* Ti₂Au₃Ag in P4mm, lattice fixed to that of Sc₂Au₃Ag: HSE06 magnetization M 0.33 μB/atom